Cd4SeS3 (Pmn21), at 300 K by r²SCAN+rVV10 → 100 × F_cubic/F_harmonic at classical thermal displacements 23, Γ_4ph as a percentage of Γ_total for heat-carrying phonons 35, percentage contribution of tunneling to thermal conductivity 2
VMn2Se6 (C2/m), at 300 K by r²SCAN+rVV10 → median phonon group velocity (heat-carrying modes, minimum-κ direction) 1.5 km s⁻¹, median phonon scattering time for heat-carrying modes in the direction of poorest heat conduction 28 ps
V5Se4 (C2/m), at 300 K by DFT (r2SCAN) → median mean free path of heat carriers 40 nm, median group speed of heat-conducting phonon modes 2.6 km s⁻¹, median lifetime of the phonons responsible for heat conduction 15 ps
Ir5Ta4Sb5 (I-4) by DFT (r2SCAN) → Ta c-axis RMS displacement at 298 K 0.056 Å, rms thermal displacement of Ta atoms normal to the c axis at 298 K 0.057 Å, Ir c-axis RMS displacement at 298 K 0.059 Å, rms thermal displacement of Ir atoms normal to the c axis at 298 K 0.059 Å, Sb c-axis RMS displacement at 298 K 0.065 Å, rms thermal displacement of Sb atoms normal to the c axis at 298 K 0.064 Å
chlorosodalite (Al3Na4Si3O12Cl) by DFT (r2SCAN) → main Raman peak position 469 1/cm, area percentage of the strongest Raman peak 52, absolute Raman scattering efficiency of the strongest line 15 ×10⁻⁹ per cm per sr, sum of the scattering efficiencies of all Raman lines 30 ×10⁻⁹ per cm per sr, mean optical dielectric constant 2.21
YAlSe3 (Pm) by r²SCAN+rVV10 → mean vibrational wavenumber of the Y sublattice 143 1/cm, mean vibrational wavenumber of the Al sublattice 312 1/cm, mean vibrational wavenumber of the Se sublattice 142 1/cm
GeSiS4 (I-4) by DFT (r2SCAN) → electronic dielectric constant 5.15, ionic dielectric constant 2.48, refractive index (RI) 2.27, birefringence magnitude 0.042, reflectivity below the band gap 0.151, electronic polarizability αe 19.4 Å³ per formula unit
ZrPbO4 (I41md), at 300 K by DFT (r2SCAN) → frequency at which the normalised accumulated lattice thermal conductivity for 100 nm crystallites reaches 50% 88 1/cm, frequency at which the normalised accumulated lattice thermal conductivity for 100 nm crystallites reaches 90% 219 1/cm
Mo2Ag6O7ClF3 (P3m1) by DFT (r2SCAN) → maximum phonon wavenumber 858 1/cm, average phonon frequency ⟨ω⟩ 252 1/cm, θD (from mean phonon frequency) 484 K, maximum phonon gap width Δω_max 272 1/cm, zero-point energy (ZPE) 46.9 meV/atom, specific heat capacity at constant volume cV (T = 298 K) 0.386 J/g·K
cubic HoKRb2F6, electrons by hybrid DFT (HSE06) → thermopower at 900 K for a doping level of 1e+18 cm⁻³ -554 μV/K, thermopower at 900 K for a doping level of 1e+19 cm⁻³ -357 μV/K, thermopower at 900 K for a doping level of 1e+20 cm⁻³ -172 μV/K
Y13La3O24 (C2) by DFT (r2SCAN) (remark: signs depend on the cell's orientation) → piezoelectric stress coefficient e14 -0.01 C m⁻², piezoelectric stress coefficient e16 -0.11 C m⁻², piezoelectric stress coefficient e21 -0.12 C m⁻², piezoelectric stress coefficient e22 -0.09 C m⁻², piezoelectric stress coefficient e23 0.02 C m⁻², piezoelectric stress coefficient e25 0.01 C m⁻²
La2B8O15 (P2/c) by DFT (r2SCAN) (remark: without LO-TO splitting) → ω_max(Γ) 1289 1/cm
Co3GdB2 (P6/mmm) by DFT (r2SCAN) → pressure shift rate of the highest-frequency vibrational mode 5.8 cm-1/GPa, γi of the highest-frequency mode 1.96, γ_min for phonon modes with ω ≥ 50 cm-1 0.65, bulk modulus 202 GPa
Sb2Te2S (R-3m), holes by r²SCAN+SOC (remark: The undoped crystal's own electrons and holes change the coefficient by 10 μV/K or more up to 10¹⁸ per cm³ at 300 K, up to 10¹⁹ at 600 K and up to 10¹⁹ at 900 K, and the second set's often at heavier doping and lower temperature too. Those values hang on the gap, and on giving electrons and holes the same relaxation time. r2SCAN usually makes a gap too narrow. HSE06 gives these bands a gap of 0.15 eV) → thermopower at 900 K for a doping level of 1e+18 cm⁻³ 22 μV/K, thermopower at 900 K for a doping level of 1e+19 cm⁻³ 175 μV/K, thermopower at 900 K for a doping level of 1e+20 cm⁻³ 245 μV/K, thermopower at 900 K for a doping level of 1e+21 cm⁻³ 120 μV/K
CuYCaSe3 (Cmcm), electrons by r²SCAN+SOC → thermopower at 600 K for a doping level of 1e+18 cm⁻³ -565 μV/K, thermopower at 600 K for a doping level of 1e+19 cm⁻³ -368 μV/K, thermopower at 600 K for a doping level of 1e+20 cm⁻³ -180 μV/K, thermopower at 600 K for a doping level of 1e+21 cm⁻³ -53 μV/K
Zn4TeSe3 (P-43m) by r²SCAN+rVV10 and r²SCAN → k²_max (thickness-shear mode) 0.0 %, highest transverse thin-film piezoelectric coefficient e31,f 0.01 C m⁻², largest energy harvesting figure of merit e31,f²/ε 0 GPa